{"formula": "orthorhombic ZrCuKS3", "sg": "No. 63", "xc": "r²SCAN", "modulus of elasticity in shear [GPa]": 28, "Young's modulus E [GPa]": 68}
{"formula": "tetragonal BaLi2SiS4", "sg": "No. 121", "case": "(0 0 1) surface plane", "xc": "r²SCAN", "surface energy σ [J/m²]": 0.59}
{"formula": "KNiPO4", "sg": "Pna21", "xc": "r²SCAN+U", "η_OER [V]": 1.04, "ΔG_O* − ΔG_OH* [eV]": 2.27, "OH adsorption free energy [eV]": 1.66, "absolute deviation of ΔG_O − ΔG_OH from 1.6 eV [eV]": 0.67}
{"formula": "tetragonal HfInLiS4", "sg": "No. 91", "xc": "r²SCAN+rVV10", "magnetic moment per atom [μB per atom]": 0.00}
{"formula": "orthorhombic Be2Li2O3", "sg": "No. 36", "xc": "r²SCAN", "magnetic moment per atom [μB per atom]": 0.00}
{"formula": "tetragonal Al4La7B36", "sg": "No. 139", "xc": "r²SCAN", "density [g/cc]": 4.58, "formation energy with respect to competing phases [meV atom⁻¹]": 19, "energy of cohesion [eV/atom]": 6.22, "N(EF) [per eV per atom]": 0.17}
{"formula": "tetragonal Sc9NaN9", "sg": "No. 123", "xc": "r²SCAN", "formation energy from the elements [eV/atom]": -1.99}
{"formula": "monoclinic TiTeO5", "sg": "No. 14", "xc": "HSE", "calculated minimum direct band gap [eV]": 3.73}
{"formula": "Ni3Rh3GeAs3", "sg": "P-6m2", "xc": "r²SCAN", "density [g/cc]": 8.59, "formation energy with respect to competing phases [meV atom⁻¹]": 48, "energy of cohesion [eV/atom]": 4.66, "N(EF) [per eV per atom]": 0.44}
{"formula": "monoclinic NbScSi2", "sg": "No. 11", "case": "(2 1 0) surface plane", "xc": "r²SCAN", "remark": "on (210), C next to Sc, H to Sc and Si", "r²SCAN barrier height Eb for dissociative chemisorption of gaseous CH4 [eV]": 1.1, "CH4 dissociation barrier relative to the adsorbed molecule at the r2SCAN level [eV]": 1.33, "ETS for CH4 dissociation in r2SCAN [eV]": 1.10, "dissociative chemisorption energy of CH4 with fragments on neighbouring sites at the r²SCAN level [eV]": 0.93}
{"formula": "monoclinic ordered K0.5Na0.5AlTeS", "sg": "No. 15", "xc": "r²SCAN+rVV10", "density [g/cc]": 3.12, "formation energy with respect to competing phases [meV atom⁻¹]": 40, "energy of cohesion [eV/atom]": 3.73}
{"formula": "Gd2Ge2O7", "sg": "Fd-3m", "case": "(211) surface", "xc": "r²SCAN", "ionization potential (IP) [eV]": 5.65}
{"formula": "CoCr3Cl12", "sg": "P2", "xc": "r²SCAN+U+rVV10", "sliding barrier ΔE_slide [meV Å⁻²]": 0.95}
{"formula": "rhombohedral ZrHfMgLi2N4", "sg": "No. 160", "xc": "HSE", "calculated minimum direct band gap [eV]": 3.24, "bandgap calculated with spin–orbit coupling (SOC) [eV]": 2.37}
{"formula": "cubic Al4Co3Fe", "sg": "No. 229", "case": "(3 1 0) surface plane, no spin", "xc": "r²SCAN", "surface energy σ [J/m²]": 3.08}
{"formula": "tetragonal AlInCdGeP4", "sg": "No. 82", "xc": "r²SCAN", "cell volume per atom [Å3/atom]": 22.7}
{"formula": "tetragonal InAg3F6", "sg": "No. 132", "xc": "HSE", "calculated bandgap [eV]": 2.26}
{"formula": "t-zirconium dioxide", "xc": "r²SCAN", "formation energy from the elements [eV/atom]": -3.71, "measured": "ZrO2 (phase not stated): formation enthalpy -1100 kJ/mol (298 K)"}
{"formula": "LuGaO3", "sg": "R3c", "xc": "r²SCAN", "formation energy from the elements [eV/atom]": -2.92}
{"formula": "rhombohedral GeSb (germanium antimonide)", "sg": "No. 166", "xc": "r²SCAN", "cell volume per atom [Å3/atom]": 27.1}
{"formula": "monoclinic CuRb3F6", "sg": "No. 14", "xc": "r²SCAN", "cell volume per atom [Å3/atom]": 17.9}
{"formula": "orthorhombic AlReTi2", "sg": "No. 51", "xc": "r²SCAN", "formation energy from the elements [eV/atom]": -0.53}
{"formula": "triclinic V2CuO5", "sg": "No. 2", "xc": "r²SCANh", "calculated bandgap [eV]": 1.23}
{"formula": "tetragonal Zr3AlGeSiSe3", "sg": "No. 115", "xc": "r²SCAN", "density [g/cc]": 6.16, "formation energy with respect to competing phases [meV atom⁻¹]": 7, "energy of cohesion [eV/atom]": 5.25, "N(EF) [per eV per atom]": 0.17}